Within HISS, Cr incorporated on the Hf sublattice in monoclinic hafnium(IV) oxide (total magnetic moment 3 μB for q = -1 and 4 μB for q = -2) (remark: such values missed their lab check) is found to have a reorganisation energy λ for q = -1, starting at the q = -2 equilibrium geometry of 2.18 eV and a reorganisation energy λ for q = -2, starting at the q = -1 equilibrium geometry of 1.53 eV.